Calculated properties

compound & case & method & remark & result \\
\hline
Ge(111), with one H on each top Ge atom & etch step (*Ge)Si(OH)3 + H(g) → *Ge• + SiH(OH)3(g) (H• breaking the last Si-Ge back bond, from the Si side), 1.25 nm² cell & HSE06-D3(BJ)//r²SCAN+rVV10 with a ωB97M-V cluster correction & r2SCAN+rVV10 missed its lab check on barriers; no saddle was found; semilocal DFT tends to lower or remove radicals' barriers & overall activation energy with desorption included, taken as the largest climb from any state to a later one 0.31 eV \\
AlN(0001) with three F for every four top Al atoms & ligand transfer F* + BCl3 → Cl* + BFCl2, which hands Cl to a top Al atom (originally bonded to 3 N and 3 F), lateral cell area of 1.33 nm² & HSE06-D3(BJ)//r²SCAN+rVV10 & r2SCAN+rVV10 missed its lab check on barriers; a higher saddle may lie on the way; a more strongly bound state lies off this path; the polar slab has an unscreened field & overall activation energy with desorption included, taken as the largest climb from any state to a later one 1.78 eV \\
sixfold-coordinated site on the α-AlF$_{3}$ (01$\bar{1}$2) surface & ligand transfer F* + Ga(CH3)3 → CH3* + GaF(CH3)2, which hands CH3 to a top Al atom (originally bonded to 6 F), lateral cell area of 1.92 nm² & RPBE//r²SCAN+rVV10 & r2SCAN+rVV10 missed its lab check on barriers; a higher saddle may lie on the way; a more strongly bound state lies off this path; the barrier may be largely the molecule's release from another site; the saddle may be that of another motion & overall activation energy with desorption included, taken as the largest climb from any state to a later one 1.29 eV \\
amorphous HfO2 with 6.7 F per nm² & ligand transfer F* + Ga(CH3)3 → CH3* + GaF(CH3)2, which hands CH3 to a top Hf atom (originally bonded to 5 F and 1 O), 1.19 nm² cell & rev-vdW-DF2//r²SCAN+rVV10 & r2SCAN+rVV10 missed its lab check on barriers; a higher saddle may lie on the way; a lower path may exist; a more strongly bound state lies off this path; one patch of a glass that a learned potential made; the barrier may be largely the molecule's release from another site; the saddle may be that of another motion; the surface is metastable, as it has a lower form & overall activation energy with desorption included, taken as the largest climb from any state to a later one 1.64 eV \\
(110) facet of MgF$_{2}$ & ligand transfer F* + SiCl3(CH3) → Cl* + SiFCl2(CH3), which hands Cl to a top Mg atom (originally bonded to 5 F), lateral cell area of 1.58 nm² & HSE06-D3(BJ)//r²SCAN+rVV10 & r2SCAN+rVV10 missed its lab check on barriers; a more strongly bound state lies off this path & overall activation energy with desorption included, taken as the largest climb from any state to a later one 0.84 eV \\
Cl in-diffusion at Si/Ti-terminated Ti$_{5}$Si$_{3}$(0001) & Cl areal density 2.1 nm⁻², initial state: most stable surface site, final state: most stable subsurface site no deeper than 2.15 Å & rev-vdW-DF2 & not checked against measurements & zero-point-exclusive overall barrier height 3.89 eV; change in the energy barrier on including zero-point energy 0.01 eV; ν$_{0}$(300 °C) 1.7e+12 s⁻¹ \\
(100) facet of HfF$_{4}$ & ligand transfer F* + SiCl2(CH3)2 → Cl* + SiFCl(CH3)2, which hands Cl to a top Hf atom (originally bonded to 6 F), lateral cell area of 1.52 nm² & ωB97M-V//r²SCAN+rVV10 & r2SCAN+rVV10 missed its lab check on barriers; a more strongly bound state lies off this path & overall activation energy with desorption included, taken as the largest climb from any state to a later one 1.02 eV \\
diamond(111):H, one H on each outermost C & etch step (*C)3CH + OH(g) → (*C)3C• + H2O(g) (OH• taking H), lateral cell area of 0.88 nm² & ωB97M-V//r²SCAN+rVV10 with a CCSD(T) cluster correction & this method missed its lab check on barriers; no saddle was found; semilocal DFT tends to lower or remove radicals' barriers & overall activation energy with desorption included, taken as the largest climb from any state to a later one 0.29 eV \\
hydroxylated monoclinic ZrO2(-111), with 2.3 terminal OH, 2.3 bridging OH and 2.3 H2O per nm² & reaction O-H* + Ti(OiPr)4 → O-Ti(OiPr)3* + iPrOH (first ligand exchange), 1.33 nm² cell & r²SCAN+rVV10 & this method missed its lab check on barriers; the path ends above the lowest product, and the step's own rise may be far lower & overall reaction barrier, maximum energy rise from any state to a subsequent state, including product desorption 1.68 eV \\
inward diffusion of F at the W(110) surface & the most weakly bound atom of an adsorbed layer of 10.5 F atoms/nm² (6 per cell), with the others left on the surface, from its most stable site on the surface to that up to 2.15 Å deep & rev-vdW-DF2 & not checked against measurements; the saddle leads to a state with another adatom moved & zero-point-exclusive overall barrier height 5.20 eV; change in the energy barrier on including zero-point energy 0 eV; ν$_{0}$(300 °C) 2.9e+12 s⁻¹ \\
penetration of atomic fluorine into the aluminum-terminated (100) surface of NiAl & weakest-bound atom of a 4.5 atoms/nm² F adlayer (3 per supercell), from its preferred adsorption site to its preferred subsurface site in the top 2.15 Å, others still adsorbed & r²SCAN+rVV10 on rescaled rev-vdW-DF2 geometries & not checked against measurements; metastable, as a structure with another adatom moved lies lower; the saddle leads to a state with another adatom moved & zero-point-exclusive overall barrier height 4.79 eV \\
H-covered 4H-SiC(0001) with one adatom bound to each topmost Si & etch step (*C)3Si• + Br2(g) → (*C)3SiBr + Br(g) (the dangling bond taking Br from Br2), periodic slab with a lateral area of 0.98 nm² & HSE06-D3(BJ)//r²SCAN+rVV10 with a CCSD(T) cluster correction & this method missed its lab check on barriers; no saddle was found; on the hexagonally stacked one of this polytype's two terraces; semilocal DFT tends to lower or remove radicals' barriers & effective barrier (largest energy rise from an earlier to a later state along the pathway, including desorption) 0.16 eV \\
(101) face of α-cristobalite (SiO$_{2}$) bearing 4.9 single silanols (≡Si–OH) per square nanometre & reaction O-AlMe(OiPr)* + OH → O-AlMe(OCMe2)* + H2O (hydrogen abstraction by a radical; following O-H* + AlMe2(OiPr) → O-AlMe(OiPr)* + CH4; the grafted Al is bonded to one O and one OH of the surface), periodic cell with a 1.63 nm² cross section & HSE06-D3(BJ)//r²SCAN+rVV10 & not checked against measurements; no saddle was found & effective barrier with desorption included (largest climb from any state to a later one along the reaction path) 0.60 eV \\
a-Ta$_{2}$O$_{5}$ surface, OH coverage 4.7 nm⁻² & reaction O-Ti(NMe2)3* + H2O → O-Ti(NMe2)2(OH)* + HNMe2 (co-reactant's ligand exchange; following O-H* + Ti(NMe2)4 → O-Ti(NMe2)3* + HNMe2; the grafted Ti is bonded to two O and one OH of the surface), 1.27 nm² slab cell & rev-vdW-DF2//r²SCAN+rVV10 & r2SCAN+rVV10 missed its lab check on barriers; a barrierless path may exist; a higher saddle may lie on the way; a lower path may exist; one patch of a glass that a learned potential made; other bonds change too; the path ends above the lowest product, and the step's own rise may be far lower & overall reaction barrier, maximum energy rise from any state to a subsequent state, including product desorption 0.62 eV \\
F migration (inward) at tetragonal MoSi$_{2}$(112) (Si termination) & weakest-bound atom of a 4.8 atoms/nm² F adlayer (4 per supercell), from its preferred adsorption site to its preferred subsurface site in the top 2.15 Å, others still adsorbed & rev-vdW-DF2 & not checked against measurements; the highest saddle may be that of a move along the surface; the saddle leads to a state with a displaced host atom & zero-point-exclusive overall barrier height 4.75 eV; change in the energy barrier on including zero-point energy -0.02 eV \\
fluorinated α-Al2O3(0001), with 10.2 F per nm² & ligand transfer F* + GaCl3 → Cl* + GaFCl2, which hands Cl to a top Al atom (originally bonded to 2 O and 2 F), 1.37 nm² cell & RPBE//r²SCAN+rVV10 & r2SCAN+rVV10 missed its lab check on barriers; a higher saddle may lie on the way; a more strongly bound state lies off this path; the starting site has a lower form & overall activation energy with desorption included, taken as the largest climb from any state to a later one 0.76 eV \\
Ru(10-10) with 1.1 Cl per nm² on its terrace & etch step *RuCl + *Cl → RuCl2(g) (the Ru is an adatom, and takes Cl from the terrace), 0.92 nm² cell & r²SCAN+rVV10 & not checked against measurements; r2SCAN+rVV10's magnetism here may be an artefact; the open-shell product is less sure; the saddle may be that of another motion & overall activation energy with desorption included, taken as the largest climb from any state to a later one 6.02 eV \\
inward diffusion of N at the Rh(100) surface & the most weakly bound atom of an adsorbed layer of 10.4 N atoms/nm² (6 per cell), with the others left on the surface, from its most stable site on the surface to that up to 2.15 Å deep & r²SCAN+rVV10 on rescaled rev-vdW-DF2 geometries & not checked against measurements; metastable, as a structure with two adatoms bonded lies lower; a lower route may have been missed & zero-point-exclusive overall barrier height 0.71 eV \\
fluorine outdiffusion at the copper (111) surface & 3 F* per cell, areal density 5.9 nm⁻², weakest-binding F emerging from its minimum-energy site ≤ 2.15 Å deep to its minimum-energy surface site, other F* staying adsorbed & BEEF-vdW on rescaled rev-vdW-DF2 geometries & not checked against measurements; a host atom moved far off its site; metastable, as a structure with another adatom moved lies lower; a lower route may have been missed; the saddle leads to a state with another adatom moved & zero-point-exclusive overall barrier height 0.06 eV \\
Cl in-diffusion at Si-terminated C54 TiSi$_{2}$(111) & axes a < b < c, 1.5 Cl atoms/nm², from its most stable site on the surface to that 2.15 to 4.3 Å deep & BEEF-vdW on rescaled rev-vdW-DF2 geometries & not checked against measurements; the clean surface is partly reconstructed; the saddle leads to a state with a displaced host atom & zero-point-exclusive overall barrier height 5.29 eV \\
ScF$_{3}$(100) (5-fold-coordinated site) & ligand transfer F* + SiCl(CH3)3 → Cl* + SiF(CH3)3, which hands Cl to a top Sc atom (originally bonded to 5 F), lateral cell area of 1.62 nm² & rev-vdW-DF2//r²SCAN+rVV10 & r2SCAN+rVV10 missed its lab check on barriers; a more strongly bound state lies off this path & overall activation energy with desorption included, taken as the largest climb from any state to a later one 0.81 eV \\
GaP(110) at zero adsorbate coverage & etch step *Ga + *PH2 + HCl(g) → *Ga-Cl + PH3(g) (HCl turning PH2 into PH3; once the site has reacted with 2 HCl), lateral cell area of 1.25 nm² & ωB97M-V//r²SCAN+rVV10 & not checked against measurements; a better way to the gas may need less; a lower path may exist; the saddle may be that of another motion & overall activation energy with desorption included, taken as the largest climb from any state to a later one 1.01 eV \\
inward diffusion of H at the Al/Ru-terminated RuAl(110) surface & 1.3 H atoms/nm², from its most stable site up to 2.15 Å deep to that 2.15 to 4.3 Å deep & BEEF-vdW on rescaled rev-vdW-DF2 geometries & not checked against measurements & zero-point-exclusive overall barrier height 0.24 eV \\
inward diffusion of Cl at the Al-terminated θ-CuAl2(001) surface & 1.4 Cl atoms/nm², from its most stable site up to 2.15 Å deep to that 2.15 to 5 Å deep & BEEF-vdW on rescaled rev-vdW-DF2 geometries & not checked against measurements & zero-point-exclusive overall barrier height 0.65 eV \\
hydroxylated anatase TiO$_{2}$(001) with 4.7×10¹⁴ cm⁻² terminal OH groups & reaction O-H* + O-Ti(OiPr)3* → (O)2Ti(OiPr)2* + iPrOH (later ligand exchange; following O-H* + Ti(OiPr)4 → O-Ti(OiPr)3* + iPrOH; the grafted Ti is bonded to one O and one OH of the surface), 1.28 nm² slab cell & rev-vdW-DF2//r²SCAN+rVV10 & r2SCAN+rVV10 missed its lab check on barriers; the path ends above the lowest product, and the step's own rise may be far lower & overall reaction barrier, maximum energy rise from any state to a subsequent state, including product desorption 1.32 eV \\